Within LDA, triclinic Sn3TeSeS2 in No. 2 is found to have a calculated Eg of 0.00 eV.
tetragonal AgBiOSe in No. 129 was studied in HSE06, where its lattice parameter a equals 3.994 angstrom, its cell length c equals 9.512 angstrom, its D_calc equals 9.014 g/cm3, its mean nearest-neighbour (NN) spacing equals 2.555 angstrom and its shortest nearest-neighbor distance equals 2.338 angstrom.